Simulation summary

rev-vdW-DF2 run on CHCHCHCHCCHCH adsorbed on the Rh(100) surface finished: smallest bond length between C of the adsorbate and Rh of the surface = 2.00 angstrom, largest C-C bond length inside the adsorbate = 1.46 angstrom